PtAg3 (space group No. 65) / EAM (force field) / volume: 15.9 Å³ per atom